First-principles data

LaPt2Sn intermetallic (P63/mmc, no. 194) by r²SCAN → dNN(Pt–Sn) 2.76 Å, dNN(La–Pt) 3.14 Å
C8H7N3O3S (P-1) by r²SCAN+rVV10 → dNN(C–H) 1.08 Å, shortest N–N bond length 1.12 Å, dNN(C–O) 1.22 Å, shortest C–C bond length 1.38 Å, dNN(O–S) 1.43 Å